Calculated properties

crystal & system & method & remark & mean bond length of Ti [Å] & effective coordination number of Ti & mean bond length of Er [Å] & effective coordination number of Er \\
\hline
α-PbO2-type TiO2 with 1 Er for Ti and 1 F for O in 16 formula units & lowest arrangement found, stress-free, space group P1 & r2SCAN+rVV10 & not checked against measurements; the α-PbO2-type cell's phonons weren't tested & 1.939 & 5.5 & 2.162 & 5.8 \\